DFT results

Si-Ge bond oxidation in an aqueous medium with HO2⁻ as the oxidant (SiGe represented by a Si(GeH3)(OH)2-GeH3 cluster), stepwise oxidative pathway, 1 M etchant, 2 added explicit waters by ωB97M-V/SMD//B3LYP-D4 (remark: this method missed its lab check; rough, as its top isn't a saddle; ωB97M-V's barriers for Ge and SiGe are far above those from measured etch rates) → gas-phase electronic term ΔE‡_gas of the Gibbs energy of activation at 25 °C 83.2 kJ mol⁻¹, continuum solvation correction ΔΔG_solv to the free-energy barrier at 25 °C -44.0 kJ mol⁻¹, zero-point correction to the Gibbs free energy barrier at 25 °C -7.2 kJ mol⁻¹, thermal correction to ΔH‡ at 25 °C (ZPE not included) 1.6 kJ mol⁻¹, entropic barrier −TΔS‡ at 25 °C -3.8 kJ mol⁻¹
Al3Sc (space group Pm-3m), W on Al's site at the coherent twin boundary on (111), a mirror twin by r²SCAN (VASP) (remark: not checked against measurements) → segregation energy at the site closest to the fault plane (negative = bound) -0.083 eV, change in the fault energy per 1% of sites (of the Al sites, estimated for a dilute random solution) -3.8 mJ/m²